Calculated properties

[r2SCAN] InNa3O2 in Pmmm: electronic density of states near the Fermi level (within about 0.4 eV) = 0.231 states/eV per atom
[GFN1-xTB (tight binding)] C1 Ge3 in P-4m2, no. 115, neutral C-on-Ge antisite defect (C_Ge) (next to 4 Ge), 32-atom supercell: electronic density of states near the Fermi level (within about 0.4 eV) = 0.069 states/eV per atom
[vdW-DF-cx] S7 Se1 V2 W2 in Pm, no. 6, Sb atom occupying a vanadium lattice site (Sb_V) (next to 6 S), 1/4 substitution: electronic density of states near the Fermi level (within about 0.4 eV) = 0.412 states/eV per atom
[RPBE] Ge1 Si4 Sn3 in R3m, no. 160: electronic density of states near the Fermi level (within about 0.4 eV) = 0.134 states/eV per atom
[PBEsol] NbMoS4 in P-6m2, under +3% of biaxial strain in the (0001) plane (remark: doubtful): electronic density of states near the Fermi level (within about 0.4 eV) = 0.378 states/eV per atom
[WC] C2 Ta1 V1 in I41/amd, no. 141, W atom occupying a Ta lattice site (W_Ta), 1/8 substitution: electronic density of states near the Fermi level (within about 0.4 eV) = 0.505 states/eV per atom
[LDA] As2 Li5 N1 Ti1 in P4/mmm, no. 123: electronic density of states near the Fermi level (within about 0.4 eV) = 0.186 states/eV per atom
[LDA+SOC] Nb1 Se8 W3 in Pmm2, no. 25: electronic density of states near the Fermi level (within about 0.4 eV) = 0.302 states/eV per atom
[r2SCAN+rVV10] Sn1 Te4 Ti1 in P3m1, no. 156, In atom occupying a Sn lattice site (In_Sn), 1/4 substitution: electronic density of states near the Fermi level (within about 0.4 eV) = 0.500 states/eV per atom
[PBE+D3] SrLiSn in P63/mmc: electronic density of states near the Fermi level (within about 0.4 eV) = 0.218 states/eV per atom
[PBEsol] CrWMoO9 in P2/m: electronic density of states near the Fermi level (within about 0.4 eV) = 0.239 states/eV per atom
[PBEsol] TaNbGa6 in P4/mmm, Cd substituting for Ga (next to 8 Ga and 4 Ta), 1 in 24: electronic density of states near the Fermi level (within about 0.4 eV) = 0.203 states/eV per atom
[r2SCAN] B2 C1 Th1 in R-3m, no. 166: electronic density of states near the Fermi level (within about 0.4 eV) = 0.221 states/eV per atom
[PBEsol] Ge3 Pt8 Si5 in Cm, no. 8, As atom occupying a Si lattice site (As_Si) (next to 6 Pt and 2 Si), 6.67% As-doped: electronic density of states near the Fermi level (within about 0.4 eV) = 0.266 states/eV per atom
[optB88-vdW] Co1 Hf6 Ni3 Si6 in Cm, no. 8: electronic density of states near the Fermi level (within about 0.4 eV) = 0.542 states/eV per atom
[r2SCAN] Ti2Pd3 in Cmcm, Ag substituting for Pd (next to 4 Pd and 8 Ti), 8.33% Ag: electronic density of states near the Fermi level (within about 0.4 eV) = 0.774 states/eV per atom
[LDA] Co2 Cu1 in P-3m1, no. 164, Ni atom occupying a Co lattice site (Ni_Co), 1/18 substitution: electronic density of states near the Fermi level (within about 0.4 eV) = 0.971 states/eV per atom, spin polarization near the Fermi level = -49.72 %, net magnetic moment of the simulation cell (spin only) = 26.32 Bohr magnetons, max. atomic spin moment m_s = 1.513 Bohr magnetons
[RPBE] F2 Nb1 S1 in P4/mmm, no. 123: electronic density of states near the Fermi level (within about 0.4 eV) = 0.455 states/eV per atom
[LDA] Sn5Si9 in Cm, Bi substituting for Sn (site 3 of 5), 1 in 15: electronic density of states near the Fermi level (within about 0.4 eV) = 0.126 states/eV per atom
[PBE] beta-CoAl: electronic density of states near the Fermi level (within about 0.4 eV) = 0.447 states/eV per atom
[PBEsol] Pt5 Y1 in P6/mmm, no. 191: electronic density of states near the Fermi level (within about 0.4 eV) = 0.678 states/eV per atom
[rev-vdW-DF2] Pt1 S1 Se1 in P3m1, no. 156, neutral vacant Pt site (Va_Pt) (next to 6 S), 36-atom supercell: electronic density of states near the Fermi level (within about 0.4 eV) = 0.354 states/eV per atom
[r2SCAN] Ru2PS2Br in P21, Te substituting for Br, 1 in 4 (remark: doubtful): electronic density of states near the Fermi level (within about 0.4 eV) = 0.260 states/eV per atom
[PBEsol] CdCu3S4 in P3m1, neutral Cu vacancy (site 2 of 3), 32-atom cell: electronic density of states near the Fermi level (within about 0.4 eV) = 0.685 states/eV per atom